DFT results

wurtzite Al0.75Sc0.25N with Zr on 18.8% of the cation sites and compensating vacancies on 6.25% of the cation sites, stress-free, one quasi-random Al24Sc12Zr9N48 cell, single domain by DFT-LDA (remark: not checked against measurements) => elastic stiffness C11 265 GPa, elastic stiffness C12 171 GPa, elastic stiffness C13 139 GPa, elastic stiffness C33 160 GPa, elastic stiffness C44 117 GPa
InGaZnO4 (R3m) with Sn on 11.1% of the In sites (1.4×10²¹ cm⁻³), crystal with Ga and Zn in separate layers, periodic array of neutral dopants, at the undoped r2SCAN lattice, no spin-orbit coupling by HSE06 on r2SCAN geometries (remark: not checked against measurements) => band velocity renormalization v/v_undoped at the Fermi surface (corrected for Brillouin-zone folding) 1.02, unfolded spectral weight at the Fermi wave vector kF 97 %, projection of the band onto Sn atoms at the Fermi surface 5.1 %, pre-doping band weight on the replaced atom at EF 2.9 %
an extra Sr atom in fluorosilicate glass (SiOF) with 7% F, charge 0, mean over cells' lowest sites by r2SCAN meta-GGA (remark: not checked against measurements; the glass is a bond-switching model) => formation energy in the Sr-rich limit (bulk Sr reference) -0.61 eV, E_sol vs. isolated Sr atom -2.44 eV
(110) surface of molybdenum with a 2×1 superstructure of oxygen in threefold hollows at half-monolayer coverage, C atom (bonded to 2 F and C, and to Mo of the surface; one of 2 alike) of intact adsorbed hexafluorobutadiene, adsorbate coverage of 0.89 per nm² by PBEsol ΔSCF on r2SCAN+rVV10 geometries (remark: its lab check passed, but had no case like this; a bond of the surface opens) => C 1s binding energy (referenced to the Fermi level, calibrated to one measured line) 287.70 eV